Calculations on Ba1 I3 K1 [Cmcm] with r²SCAN+rVV10 yield a splitting of the top two valence bands of 0.04 eV.